Calculated properties

Within DD-RSH-CAM, Cu on Y's site in Y3CuSiS7 [P63] (remark: further charges may be stable) is found to have a transition level above valence band (-1/-2) of 2.08 eV and a transition level below conduction band (-1/-2) of 1.04 eV. Ir1 Si2 Y1(001) [No. 71] (top layer half a plane of Y, then 2 Si) was studied in r2SCAN, where its surface energy equals 1.55 J/m2.